Computed values

Crystal	System	Functional	Remark	Result
HI adsorbed on Al-terminated θ-CuAl2(001) precovered with 19.2 H per nm²	1.46 nm² cell	RPBE//rev-vdW-DF2	the same calculation in rev-vdW-DF2 missed its lab check on clean surfaces; the surface itself rearranges; an adsorbed state may be short-lived	adsorption energy relative to that on the clean surface (positive = destabilized) 0.10 eV
a-InZnO (In:Zn = 2:1)	H atom (neighbours Zn at 1.61 Å (which has 3 O), Zn at 1.66 Å (3 O); nearest O at 2.54 and 2.55 Å) at an O vacancy holding one H (charge 0; as H on metal; the missing O was bonded to 2 In and 2 Zn; nearest metals Zn at 1.8 Å, Zn at 2.1 Å, In at 2.5 Å, In at 2.8 Å and In at 3.1 Å)	HSE06 on r²SCAN geometries	a learned potential made the glass; it may ionize in a larger cell; this form is never the stable one in HSE06	s contribution to the local spin moment in the PAW sphere 0.008 electrons
monoclinic HfO2	Hg_Hf center, charge -3, spin 1/2, about C1 symmetry, nucleus: O with 2 Hf at 1.93 to 2.02 Å and 1 Hg at 2.31 Å, 2.31 Å from the atom with the most spin	r²SCAN on HSE06 geometries	this charge is never the stable one	¹⁷O quadrupole coupling constant -0.78 MHz; spin density integrated over the atom's Voronoi cell 0.056 electrons
Si	Tc_Si center, net spin moment: 2 μB for charge +1, 1 μB for charge 0	DFT (r2SCAN)	one charge would lose its carrier to a band; from an extrapolated curve; such barriers missed their lab check, and real ones can be far lower	classical barrier to electron trapping by the defect in charge state +1, from configuration-coordinate curves 2.27 eV
MgO	(N_O + Ti_Mg) complex, charge +2, spin 1/2, about C2v symmetry, nucleus: O with 6 Mg at 2.05 to 2.11 Å, 3.05 Å from the atom with the most spin, mean of 4 alike	r²SCAN on HSE06 geometries	-	¹⁷O quadrupole coupling constant 0.19 MHz; spin density integrated over the atom's Voronoi cell 0.008 electrons
α-quartz SiO2	(Sn_Si + Li_i) complex, charge 0, spin 1/2, about C1 symmetry, nucleus: O with 1 Si at 1.59 Å and 1 Sn at 1.96 Å, 1.96 Å from the atom with the most spin	hybrid DFT (HSE06)	-	l = 1 component of the spin population in the atom's PAW sphere 0.080 electrons
rutile (TiO2)	Ni_Ti center, charge +2, spin 1, about Cs symmetry, nucleus: O with 1 Ni at 1.85 Å and 2 Ti at 1.95 to 1.98 Å, 2.79 Å from the atom with the most spin, mean of 2 alike	hybrid DFT (HSE06)	a lower, rearranged state exists; the ground state is unsure	principal component of A(¹⁷O) with the smallest absolute value 0.63 MHz; oxygen-17 hyperfine interaction tensor eigenvalue with the middle absolute value 1.58 MHz; ¹⁷O A-tensor eigenvalue of largest magnitude 5.79 MHz; core-polarization contribution to the ¹⁷O isotropic hyperfine coupling constant -1.01 MHz
bare Pt(111)	reaction NMe2* → MeN=CH2* + H* (ligand's decomposition on a metal; following HNMe2 → NMe2* + H), 1.07 nm² cell	r²SCAN+rVV10	its electronic state is in doubt	ZPE correction to E_a -0.13 eV; zero-point correction to ΔE_rxn -0.06 eV
undercoordinated C atom with three Si neighbours near the interface of 4H-SiC/SiO2 on the polar faces of the 4H-SiC	0.8 Å into the 4H-SiC from interface 2, the C face, (000-1), of 4H-SiC against SiO2, total charge 0, reaction: C• + NH3 → C-NH2 + H	LC-ωPBE	one path at one site in one model; not checked against measurements	energy of the initial state with respect to the neutral dangling bond plus free NH3 1.11 eV; transition-state energy relative to the isolated neutral dangling bond and gas-phase NH3 3.13 eV; ΔE_FS vs. DB⁰ + NH3(g) 2.05 eV
short-circuited Zr(0001)/Hf0.5Zr0.5O2(001)/Zr(0001) capacitor with a polar Pca2_1 film	8 cation planes thick, ordered alloy, hcp Zr strained to fit the film, abrupt single-domain model, polarization counted from cubic fluorite, polarized from bottom to top, with one O moved from the film's outermost layer into the electrode at the bottom interface, one per 79 Å², neutral cell	r²SCAN+rVV10	not checked against measurements; the electrode is strained by up to 6.6%; an electrode reconstructed	ΔN_e (Bader, defect to bottom electrode's own atoms) -0.54; Bader electron transfer from the defect to the top electrode atoms -0.03; q_Bader of the moved O -1.49 e; distance of the displaced O past the first metallic plane of the electrode 1.57 Å
the reaction H2* + Br* → HBr* + H* on Sc/Si-terminated ScSi(010) (axes c < a < b)	-	harmonic transition-state theory on rev-vdW-DF2	this method missed its lab check on barriers; probably too high; no saddle, and the path may rise further	log₁₀(k_1/s⁻¹), forward step, per site with θ = 1 for each adsorbed reactant, T = 200 °C -8.9; log₁₀(k_1/s⁻¹), forward step, per site with θ = 1 for each adsorbed reactant, T = 300 °C -5.1; log₁₀(k_1/s⁻¹), forward step, per site with θ = 1 for each adsorbed reactant, T = 400 °C -2.5
amorphous In-Ga oxide (In:Ga = 3:1)	O atom (neighbours Ga at 1.84 Å (which has 4 O), In at 2.09 Å (5 O), In at 2.30 Å (6 O)), defect-free, quenched sample 8, 1 eV broadening, energy scale calibrated to ZnO's measured peak	LAK with a full core hole on r²SCAN geometries	such values missed their lab check; a learned potential made the glass	O K-edge absorption onset at a cross section of 0.25 Mb 531.48 eV; O K-edge XAS centroid (528–548 eV) 538.48 eV; E_peak (O K-edge XAS, peak 1 of 3) 533.5 eV; position of the 2nd of 3 oxygen K-edge absorption peaks 537.0 eV; energy position of peak 3 of 3 in the O K-edge absorption spectrum 539.9 eV